Computed values

[r2SCAN] monoclinic Cs1 O5 Ti2 Tl1 (No. 14): density ρ = 5.20 g/cc, energy relative to competing phases = 30 meV/atom, cohesive energy per atom = 5.60 eV/atom
[r2SCAN] orthorhombic Nd2Se3 (dineodymium triselenide) (No. 62): density ρ = 6.48 g/cc, energy relative to competing phases = -79 meV/atom [experiment: Nd2Se3 (I-43d): density 6.67 g/cm³]